{"formula": "Ag4NiF6", "sg": "P4/mnc, no. 128", "xc": "r²SCAN+U", "mean Bader charge on silver atoms [e]": 0.77, "mean Bader charge on nickel atoms [e]": 1.42, "mean Bader charge on fluorine atoms [e]": -0.75}
{"formula": "Tl2SbBr5", "sg": "C2, no. 5", "xc": "r²SCAN+rVV10", "mean Bader charge on thallium atoms [e]": 0.71, "mean Bader charge on antimony atoms [e]": 1.41, "mean Bader charge on bromine atoms [e]": -0.57}
{"formula": "Y2AlGe3", "sg": "Pnma, no. 62", "xc": "r2SCAN", "mean Bader charge on yttrium atoms [e]": 1.62, "mean Bader charge on aluminum atoms [e]": 1.51, "mean Bader charge on germanium atoms [e]": -1.58}
{"formula": "NaLaPd2In4", "sg": "Amm2, no. 38", "xc": "r2SCAN", "mean Bader charge on sodium atoms [e]": 0.80, "mean Bader charge on lanthanum atoms [e]": 1.44, "mean Bader charge on palladium atoms [e]": -1.05, "mean Bader charge on indium atoms [e]": -0.04}
{"formula": "BaPdZn11", "sg": "C2/m, no. 12", "xc": "r2SCAN", "mean Bader charge on barium atoms [e]": 1.13, "mean Bader charge on palladium atoms [e]": -0.75, "mean Bader charge on zinc atoms [e]": -0.03}
{"formula": "CuAuZn6", "sg": "P-1, no. 2", "xc": "r2SCAN", "mean Bader charge on copper atoms [e]": -0.19, "mean Bader charge on gold atoms [e]": -0.88, "mean Bader charge on zinc atoms [e]": 0.18}
{"formula": "lanthanum fluoroselenide", "sg": "P6_3/mmc, no. 194", "xc": "r2SCAN", "mean Bader charge on lanthanum atoms [e]": 2.08, "mean Bader charge on selenium atoms [e]": -1.25, "mean Bader charge on fluorine atoms [e]": -0.83}
{"formula": "Zr5SnSb2", "sg": "I4/mcm", "xc": "r2SCAN", "mean Bader charge on zirconium atoms [e]": 0.97, "mean Bader charge on tin atoms [e]": -1.45, "mean Bader charge on antimony atoms [e]": -1.71}
{"formula": "Fr2MnTe2S6", "sg": "P-3c1, no. 165", "xc": "r²SCAN+rVV10", "mean Bader charge on francium atoms [e]": 0.83, "mean Bader charge on manganese atoms [e]": 1.30, "mean Bader charge on tellurium atoms [e]": 1.12, "mean Bader charge on sulfur atoms [e]": -0.87}
{"formula": "Ba3Pt4In4", "sg": "Immm", "xc": "r2SCAN", "mean Bader charge on barium atoms [e]": 1.26, "mean Bader charge on platinum atoms [e]": -1.31, "mean Bader charge on indium atoms [e]": 0.37}
{"formula": "FeAu2ScO6", "sg": "C2/c, no. 15", "xc": "r²SCAN+U", "mean Bader charge on iron atoms [e]": 1.92, "mean Bader charge on gold atoms [e]": 1.19, "mean Bader charge on scandium atoms [e]": 2.13, "mean Bader charge on oxygen atoms [e]": -1.07}
{"formula": "Mg4TiPt5", "sg": "P4/mmm, no. 123", "xc": "r2SCAN", "mean Bader charge on magnesium atoms [e]": 1.62, "mean Bader charge on titanium atoms [e]": 1.52, "mean Bader charge on platinum atoms [e]": -1.60}
{"formula": "MgZr2", "sg": "I4/mmm, no. 139", "xc": "r2SCAN", "mean Bader charge on magnesium atoms [e]": 1.02, "mean Bader charge on zirconium atoms [e]": -0.45}
{"formula": "Sr5CaAg6", "sg": "Immm, no. 71", "xc": "r2SCAN", "mean Bader charge on strontium atoms [e]": 1.28, "mean Bader charge on calcium atoms [e]": 1.34, "mean Bader charge on silver atoms [e]": -1.29}
{"formula": "PdAlCrO6", "sg": "P4_2nm, no. 102", "xc": "r2SCAN", "mean Bader charge on palladium atoms [e]": 1.61, "mean Bader charge on aluminum atoms [e]": 2.60, "mean Bader charge on chromium atoms [e]": 2.20, "mean Bader charge on oxygen atoms [e]": -1.07}
{"formula": "C2H2AgClN2S2", "sg": "P2_12_12_1, no. 19", "xc": "r²SCAN+rVV10", "mean Bader charge on silver atoms [e]": 0.50, "mean Bader charge on carbon atoms [e]": 0.30, "mean Bader charge on nitrogen atoms [e]": -0.78, "mean Bader charge on hydrogen atoms [e]": 0.36, "mean Bader charge on sulfur atoms [e]": 0.21, "mean Bader charge on chlorine atoms [e]": -0.66}
{"formula": "K2PbSnTe4", "sg": "I-42m, no. 121", "xc": "r²SCAN+rVV10", "mean Bader charge on potassium atoms [e]": 0.80, "mean Bader charge on lead atoms [e]": 0.73, "mean Bader charge on tin atoms [e]": 0.77, "mean Bader charge on tellurium atoms [e]": -0.77}
{"formula": "Ba14SrPd", "sg": "Amm2, no. 38", "xc": "r2SCAN", "mean Bader charge on barium atoms [e]": 0.18, "mean Bader charge on strontium atoms [e]": -0.65, "mean Bader charge on palladium atoms [e]": -1.85}
{"formula": "Ba3Hf2S7", "sg": "Cmmm, no. 65", "xc": "r²SCAN+rVV10", "mean Bader charge on barium atoms [e]": 1.53, "mean Bader charge on hafnium atoms [e]": 2.24, "mean Bader charge on sulfur atoms [e]": -1.29}
{"formula": "silver bismuth tungstate", "sg": "C2/m, no. 12", "xc": "r2SCAN", "mean Bader charge on silver atoms [e]": 0.76, "mean Bader charge on bismuth atoms [e]": 2.16, "mean Bader charge on tungsten atoms [e]": 3.07, "mean Bader charge on oxygen atoms [e]": -1.13}
{"formula": "TiCuGe", "sg": "Pnma, no. 62", "xc": "r2SCAN", "mean Bader charge on titanium atoms [e]": 1.34, "mean Bader charge on copper atoms [e]": -0.32, "mean Bader charge on germanium atoms [e]": -1.02}
{"formula": "CaLa3In4", "sg": "P4/mmm, no. 123", "xc": "r2SCAN", "mean Bader charge on calcium atoms [e]": 1.30, "mean Bader charge on lanthanum atoms [e]": 1.19, "mean Bader charge on indium atoms [e]": -1.22}
{"formula": "CaIrZn11", "sg": "C2/m, no. 12", "xc": "r2SCAN", "mean Bader charge on calcium atoms [e]": 1.38, "mean Bader charge on iridium atoms [e]": -1.28, "mean Bader charge on zinc atoms [e]": -0.01}
{"formula": "CuRh2Se4", "sg": "C2/m, no. 12", "xc": "r2SCAN", "mean Bader charge on copper atoms [e]": 0.54, "mean Bader charge on rhodium atoms [e]": 0.30, "mean Bader charge on selenium atoms [e]": -0.28}